First-principles data

According to r²SCAN+rVV10, the etch step (*Si)2(*SiF)CF → the surface without it + CF2(g) (CF2 leaving, with its neighbour's F; C in place of the reacting Si atom) on Si(100)-(2×1), with one F on each dimer atom (1.18 nm² cell) (remark: this method missed its lab check on barriers; for the first to leave a perfect terrace; the products lie above the transition state; the saddle covers only part of the step) has an activation barrier of 4.52 eV and an overall barrier (largest rise from any state to a later one, desorption included) of 6.53 eV. According to rev-vdW-DF2//r²SCAN+rVV10, the reaction Si-H* + MoCl5 → Si-Cl* + MoHCl4 on (101) face of α-cristobalite (SiO2) bearing 4.9 silicon–hydrogen bonds per square nanometer (1.63 nm² cell) (remark: r2SCAN+rVV10 missed its lab check on barriers) has an activation barrier (from the adsorbed state) of 0.85 eV and a transition-state energy (relative to the separated reactants) of 0.44 eV.